DFT results

ordered PtSe1.5Te0.5 (P3m1), at 1 GPa
functional: HSE06+D3(BJ)
calculated band gap: 0.00 eV

La3CuGe3 (Imm2), -3% biaxial strain in the (001) plane
functional: TASK
average DOS within approximately ±0.2 eV of the Fermi level: 0.669 states/eV per atom